First-principles data

When copper gallium germanide (Cu$_{12}$Ga$_3$Ge) in Fmm2 is calculated with DFT-r2SCAN, the volume per atom is 12.2 Å3/atom. When BaLuCuFeO5 in P4mm (+0.75% uniaxial strain along [110]) is calculated with MS-PBEl (remark: not the ground state), the magnetization M is 0.54 Bohr magnetons per atom. When intermetallic TiNiAl$_4$ in P-1 is calculated with DFT-r2SCAN, the DOS near E$_F$ (about ±0.4 eV) is 0.481 states/eV per atom and the energy difference ΔE with respect to the F222 ordered configuration is -105.2 meV atom⁻¹. When Ba$_2$MnO$_2$SSeZn in P3m1 (fixed Sr$_2$MnZnO$_2$SeS cell) is calculated with DFT-PBEsol, the maximum site-projected spin moment is 4.137 Bohr magnetons.